| Crystal | System | Theory | Remark | Result |
|---|---|---|---|---|
| polar o-phase (Pca21) ZrO2 (111) film with 5 layers of metal ions and vacuum on both sides | polar axis c, with 2 × (O replaced by NH) on each face per 46 Å² cell | r2SCAN+rVV10 | not checked against measurements; sensitive to the arrangement of H; the k-mesh can miss a band edge | χ (bulk CBM, P⁺ surface) 1.09 eV; electron affinity (EA) based on the bulk conduction band edge, on the face with negative polarisation charge 2.49 eV |
| M-phase (P21/c) HfO2 (001) film with 6 layers of metal ions and vacuum on both sides | in-plane lattice relaxed, with areas as cut, bare | one-shot HSE06 on r2SCAN+rVV10 orbitals and geometries | not checked against measurements; the k-mesh can miss a band edge | electron affinity from the bulk CBM, averaged over both surfaces 3.03 eV |
| Pbcn Hf0.5Zr0.5O2 (010) slab in vacuum (2 cation layers) | indexed on a 4.9 × 5.7 × 5.2 Å cell, Hf and Zr in alternate planes, bare | r2SCAN+rVV10 | not checked against measurements; it may have no barrier to the lower form; only metastable; the k-mesh can miss a band edge | bulk-based electron affinity of the surface with the higher vacuum level 0.53 eV; E_vac − E_CBM(bulk) at the face with the lower vacuum level 0.24 eV |